DFT results

Sc₆Al₂N (Fm-3m, No. 225), Hᵢ[0] defect, 36-atom cell, μi = μi(pure element) / DFT (r2SCAN) / ΔEf: -0.74 eV
TiIr₃ (P6₃/mmc, No. 194), Nb_Ti defect, 1/6 substitution / hybrid DFT (HSE06) / density of states N(E) averaged over approximately EF ± 0.4 eV: 0.506 states/eV per atom
Nb₃Cr (Fm-3m, No. 225), (110) slab, slab thickness = 4.5 Å / SOGGA / E_vac − EF: 4.40 eV
Mn3Co2IrSi6 (C2/m) / DFT (r2SCAN) / E_f: -0.32 eV atom⁻¹
Ti₃AlC (Pm-3m, No. 221) / hybrid DFT (HSE06) / density of states N(E) averaged over approximately EF ± 0.4 eV: 0.458 states/eV per atom
ScPdP (P31m, No. 157), Ag_Pd defect, 1/9 substitution / DFT (r2SCAN) (remark: doubtful: the average over energy may be far from the value at the Fermi level itself, and can even change the other way) / density of states N(E) averaged over approximately EF ± 0.4 eV: 0.197 states/eV per atom
PdAgF₄ (C2/m, No. 12), (100) slab, slab thickness = 10.7 Å / hybrid DFT (HSE06) / density of states N(E) averaged over approximately EF ± 0.2 eV: 0.118 states/eV per atom
CoCu₂ (P-6m2, No. 187), (11-20) slab, slab thickness = 3.7 Å / DFT (r2SCAN) / density of states N(E) averaged over approximately EF ± 0.2 eV: 0.471 states/eV per atom / largest atomic spin magnetic moment: 2.083 μ_B